Q: What does r2SCAN give for a sheet of CdMnCl$_4$ (+1.2% biaxial strain in its plane)?
A: The VBM depth below vacuum is 6.94 eV.

Task: estimate the PW91 result for Lu2Sc2Si3 (P-6m2).
Answer: computed band-gap energy 0.00 eV

Q: What does rev-vdW-DF2 give for PdSeS (P2$_1$/c, monoclinic) (+1% uniaxial strain along [001])?
A: The tension-positive uniaxial stress is -0.256 GPa.

Q: What does WC give for RuO$_2$ (ruthenia) (P4$_2$/mnm, tetragonal)?
A: The D(E) averaged from about 0.2 eV below to about 0.2 eV above E$_F$ is 0.545 states/eV per atom.

Task: estimate the MACE-MPA-0 (machine-learned potential) result for VNbO$_4$ (Cmmm, orthorhombic) (-1% biaxial strain in the (100) plane).
Answer: cell volume per atom 11.5 Å³/atom

Q: What does r2SCAN give for NbN (niobium(III) nitride) (Fm$\bar{3}$m, cubic)?
A: The formation energy per atom is -1.15 eV atom⁻¹.
In experiments on NbN (phase not stated), the formation enthalpy is -59 kcal/mol (298 K).

Q: What does PET-OMat-S (machine-learned potential) give for CuPt-ordered In$_{0.5}$Ga$_{0.5}$Sb (-1% uniaxial strain along [11-20])?
A: The cell volume per atom is 33.2 Å³/atom.

Q: What does rev-vdW-DF2 give for tetragonal lead tin tetrafluoride?
A: The cell volume per atom is 16.2 Å³/atom.

Q: What does PBEsol give for ScIn$_2$GaO$_6$ (R3, rhombohedral) (-2% uniaxial strain along [1-100])?
A: The lattice parameter c is 14.28 Å, the mass per unit volume is 6.334 g/cm³, the mean NN distance is 2.020 Å, the distance from scandium to the closest atom in its first coordination shell is 2.036 Å, the maximum first-shell Sc–neighbour separation r$_{max}$ is 2.186 Å and the avg. transverse strain ε$_T$ is 0.694 %.

Task: estimate the PBE result for K$_3$Cl$_2$Br (P$\bar{6}$m2, hexagonal).
Answer: formation energy per atom -1.89 eV atom⁻¹

Task: estimate the PBEsol result for ordered Sn$_{1.5}$Ge$_{1.5}$N$_4$ (R3, rhombohedral) (-2.4% biaxial strain in the (0001) plane).
Answer: a 9.816 Å, lattice parameter c 6.316 Å, mass per unit volume 6.485 g/cm³, mean NN distance 1.887 Å, distance from tin to the closest atom in its first coordination shell 1.984 Å and maximum first-shell Sn–neighbour separation r$_{max}$ 2.035 Å

Task: estimate the PBE+D3(BJ) result for Bi$_2$SbTe$_3$ (P3m1, trigonal) (+2.4% uniaxial strain along [1-100], other dimensions held).
Answer: mean NN distance 3.085 Å, distance from tellurium to the closest atom in its first coordination shell 3.022 Å and maximum first-shell Te–neighbour separation r$_{max}$ 3.510 Å